Computed values

* YVRh2Sb2 (Pmn21): DFT (r2SCAN) electron DOS effective mass 3.1 mₑ, effective DOS Nc (T = 300 K) 1.4e+20 cm⁻³, gap to the next-higher conduction band 0.00 eV, effective mass of a hole (m*h) 1.1 mₑ, valence-band density-of-states effective mass 2.0 mₑ, effective density of states at the valence band edge at 300 K 6.8e+19 cm⁻³
* silver zinc aluminum sulfide (AgZn2AlS4) (I-42m, No. 121): DFT (r2SCAN) K0 75 GPa
* calcium lead copper fluoride (Ca2PbCuF8) (P-1, No. 2): DFT (r2SCAN) hole mass mh at 7° off the b-axis 2.1 mₑ, hole effective mass at 12 degrees from the direction perpendicular to the bc plane 3.5 mₑ, m* of holes at 11° from the c-axis 4.4 mₑ
* Hg3VO2F6 (C2/m, No. 12): r2SCAN+U+rVV10 asymptotic Curie temperature -0.72 K